{"compound": "TiNb3Ga2", "system": "film with its surfaces parallel to the (010) planes, thickness: approx. 13 Å, indexing: ordered cell, substitution: Al for outermost Ga", "method": "DFT-PBEsol", "density of states within about 0.2 eV of the Fermi energy [states/eV per atom]": 1.000}
{"compound": "Ti4RuFe3(110) slab", "space_group": "P4/mmm, No. 123", "system": "8.4 Å thick", "method": "DFT-PBEsol", "density of states within about 0.2 eV of the Fermi energy [states/eV per atom]": 0.891}
{"compound": "CaScSe2", "space_group": "P4/nmm", "method": "DFT-PBEsol", "density of states within about 0.2 eV of the Fermi energy [states/eV per atom]": 0.345, "isotropic shear modulus μ (Hill approximation) [GPa]": 41.85, "modulus of elasticity (Hill average) [GPa]": 104.0, "stiffness matrix element C11 [GPa]": 123.0, "stiffness matrix element C12 [GPa]": 65.87, "stiffness matrix element C13 [GPa]": 18.28}
{"compound": "Rh5CuAl4(110) slab", "space_group": "P4/mmm, No. 123", "system": "8.4 Å thick", "method": "DFT-PBEsol", "density of states within about 0.2 eV of the Fermi energy [states/eV per atom]": 0.586}
{"compound": "LaYAsSb", "space_group": "R3m, No. 160", "method": "HSE12s", "density of states within about 0.2 eV of the Fermi energy [states/eV per atom]": 0.090}
{"compound": "CaCuAl", "space_group": "I4/mmm", "method": "MS0", "density of states within about 0.2 eV of the Fermi energy [states/eV per atom]": 0.324}
{"compound": "PtPd4Bi", "system": "film with its surfaces parallel to the (010) planes, thickness: approx. 8 Å, indexing: ordered cell, substitution: Ni for outermost Pd", "method": "HSE12", "density of states within about 0.2 eV of the Fermi energy [states/eV per atom]": 0.322, "spin polarisation in the vicinity of the Fermi level [%]": -1.66, "largest single-site spin moment (m_max) [Bohr magnetons]": 0.990}
{"compound": "BaSrAu4", "system": "(100) film, about 7 Å thick ({11-20} on the underlying hexagonal axes), with Ag for the outermost Au", "method": "DFT-HSE06", "density of states within about 0.2 eV of the Fermi energy [states/eV per atom]": 0.280}
{"compound": "SrRh2Sn2", "space_group": "I4/mmm, No. 139", "method": "MS-PBEl", "density of states within about 0.2 eV of the Fermi energy [states/eV per atom]": 0.368}
{"compound": "Ti5Co4Cu(110) slab", "space_group": "P4/mmm, No. 123", "system": "8.3 Å thick", "method": "DFT (LDA)", "density of states within about 0.2 eV of the Fermi energy [states/eV per atom]": 1.103, "largest single-site spin moment (m_max) [Bohr magnetons]": 0.010}
{"compound": "Mg5In(100) slab", "space_group": "Amm2, No. 38", "system": "4.8 Å thick", "method": "DFT-HSE06", "remark": "doubtful", "density of states within about 0.2 eV of the Fermi energy [states/eV per atom]": 0.550}
{"compound": "YPt2Sn(10-10) slab", "space_group": "P6_3/mmc, No. 194", "system": "3.9 Å thick", "method": "HISS", "density of states within about 0.2 eV of the Fermi energy [states/eV per atom]": 0.414}